{"formula": "dried a-SiO2 slab with a free OH coverage of 1.4 nm⁻² and strained Si exposed at the surface", "case": "surface O atom (bonded to Si, and to Si of the adsorbate; 0.4 Å below the adsorbate-free surface's top heavy atom) beside reacted SiH4 (split into SiH3 (on O) and H (on Si)), adsorbed at a surface density of 0.69 × 10¹⁴ per cm²", "xc": "r2SCAN+rVV10", "remark": "one small patch, and a learned potential made the glass; the surface is metastable, as it has a lower form; other products may be lower", "bond length O-Si [Å]": 1.62, "bond length O-Si (to the adsorbate) [Å]": 1.64}